Computed values

Within DFT (r2SCAN), the (10-1) surface of Ta2Se3 (P21/m) is found to have a vacuum work function of 4.56 eV.
tetragonal N3 Nd2 Zr3 (P42/m) (spin-restricted) was studied in DFT (r2SCAN), where its ρ_calc equals 7.16 g/cm^3 and its density of states at the Fermi level equals 0.573 per eV per atom.
The (010) face of orthorhombic Al1 Bi2 Cs2 Na1 (Ibam) was studied in DFT (r2SCAN), where its E_surf equals 0.09 J m-2.
orthorhombic Ga1 S2 (C222) was studied in r²SCAN+rVV10, where its formation energy from the elements equals -0.60 eV atom⁻¹.
orthorhombic B1 Ca1 F1 Mg1 O3 (Pnma) was studied in DFT (r2SCAN), where its G-modulus equals 51 GPa and its Young's modulus of elasticity equals 132 GPa.
orthorhombic As2 Cu1 O2 Y3 (Amm2) was studied in r²SCAN+rVV10, where its total magnetic moment per atom equals 0.00 Bohr magnetons per atom.
Within DFT (r2SCAN), SrMg5Ge3 (Cmcm) is found to have a total magnetic moment per atom of 0.00 Bohr magnetons per atom.
Within r²SCAN+U, monoclinic Ge2 Li36 Ni9 O31 (C2) (remark: the magnetic order is undecided) is found to have a max. atomic moment of 1.69 Bohr magnetons, a saturation magnetization of 0.10 T and an energy change from FM to the most stable non-FM ordering of -1 meV per magnetic atom.